Calculated properties

Calculations on the Sc_Al-V_N complex in wurtzite AlN (space group P6_3mc) (charge -2, spin 1/2, about C1 symmetry, nucleus: Al with 3 N at 1.93 to 1.96 Å, 2.77 Å from the atom with the most spin) with PBEsol on HSE06 geometries (remark: the isotropic part lacks core polarization) yield an isotropic ²⁷Al HFCC of -10.4 MHz and a ²⁷Al anisotropic hyperfine constant b (A∥ = a + 2b) of 4.61 MHz.